gaseous Si(nPr)F2⁺, singlet, cation of: difluoro(propyl)silicon | ωB97X-D3(BJ) | ZPE: 2.750 eV
clean molybdenum (110) surface, ordered monolayer of the thiol C2H6S (R-SH → RS* + ½ H2, R = ethyl), 4.09 molecules per square nanometre, with 2 in the computational cell | BEEF-vdW on rev-vdW-DF2 geometries (remark: this kind of calculation missed its lab check; such changes were mostly too negative) | WF shift vs. uncoated substrate: -1.70 eV
Si-Si bond oxidation by peracetic acid in water (Si cluster model Si(OH)2F-SiH3), 3 extra explicit H2O, [etchant] = 1 M, multistep oxidation pathway | LC-ωPBE-D3(BJ)/SMD//B3LYP-D4 (remark: this method missed its lab check; the change with temperature is unreliable) | log10 of the per-bond transition state theory rate in s⁻¹ at 80 °C in 1 M etchant: -1.1
cobalt disilicide (CoSi2), (375) surface, fluorite-type, no reconstruction, stoichiometric stepped surface with (111) terraces ending in a full Si-Co-Si layer, edge termination ranked second in stability by PBEsol at the midpoint of the chemical potential range, minimum coordination number 5 (on Si) | RPBE on rescaled PBEsol geometries (remark: not checked against measurements) | surface energy σ: 1.64 J/m²
beta-Si3N4 (0001) with 6.0 OH and 6.0 NH groups per nm², reaction O-H* + Ru(acac)3 → O-Ru(acac)2* + Hacac (Ru(acac)3 = tris(acetylacetonato)ruthenium), A = 1.50 nm² per cell | optB88-vdW//r²SCAN+rVV10 (remark: r2SCAN+rVV10 missed its lab check on barriers; the saddle covers only part of the step; the slab has a lower form) | saddle-point energy relative to the isolated reactants: -0.17 eV
antipolar orthorhombic (Pbca) ZrO2 with Ge on 6.25% of the cation sites, with the dopants filling adjacent cation planes in turn, normal to the polar phase's b axis, stress-free, Zr30Ge2O64 cell | HSE06 on r²SCAN+rVV10 geometries (remark: not checked against measurements) | HOMO energy relative to the polar Pca2_1 phase, anion-aligned: -0.02 eV | anion-aligned conduction band edge, with the polar Pca21 phase's conduction band edge as zero: -0.33 eV
fully OH-covered 4H-SiC(0001) with one OH on each top Si site, reaction O-H* + RuO4 → O-RuO3(OH)*, A = 0.98 nm² per cell | optB88-vdW//r²SCAN+rVV10 (remark: not checked against measurements; on the hexagonally stacked one of this polytype's two terraces; the path was followed in a higher electronic state) | reaction energy from the separated reactants to the adsorbed products: 0.71 eV
clean, 2×1-reconstructed three-layer Ge film on Si(001), reaction SiH3CH3(g) → SiH2CH3* + H* (dissociative adsorption) at the two atoms of one dimer (bare Ge and bare Ge), A = 2.36 nm² per surface cell | transition-state theory on r²SCAN+rVV10 (remark: this method missed its lab check on barriers) | log10(k/s⁻¹) from the adsorbed state at 800 °C: 9.8 | log10(k/s⁻¹) from the adsorbed state at 1000 °C: 10.2
wurtzite AlN (P63mc), interstitial H next to interstitial H, charge 0 | r2SCAN (remark: such values missed their lab check) | mean N 1s BE shift vs. defect-free bulk in the initial-state approximation (3 atoms 2.2 Å from the defect centre, lower-valued of 2 groups at this distance): -0.08 eV | initial-state ΔEB(N 1s) w.r.t. perfect crystal (avg. of 3 atoms at r = 2.2 Å from defect center, higher-valued of 2 site types at this r): 0.08 eV
gas-phase abstraction Ru(C6H6)(chd) + H → Ru(cyclo[CH2CHCHCHCHCH])(C6H6) + H2, chd: 1,3-cyclohexadiene | ωB97M-V//ωB97X-D3(BJ) | transmission coefficient κ (Eckart tunneling, highest TS, 100 °C): 2.4 | transmission coefficient κ (Eckart tunneling, highest TS, 200 °C): 1.7 | transmission coefficient κ (Eckart tunneling, highest TS, 300 °C): 1.5 | transmission coefficient κ (Eckart tunneling, highest TS, 400 °C): 1.3
monoclinic gallium sesquioxide, fluorine–vacancy complex (F_O–V_Ga), charge 0, spin 1, on the Ga site with 4 O at a mean 1.84 Å and the O site with 3 Ga at a mean 1.91 Å, about C1 symmetry, nucleus: F with 2 Ga at 1.95 to 1.97 Å, part of the defect, 6.33 Å from the atom with the most spin | PBEsol on HSE06 geometries | site spin magnetisation (Voronoi-cell integration): 0.001 electrons
CHCHCHCHCH(ads) → CHCHCCHCH(ads) + H(ads) on Si-terminated PtSi(011) (axes b < a < c) | rev-vdW-DF2 (remark: not checked against measurements) | reaction energy with each species adsorbed separately: -0.01 eV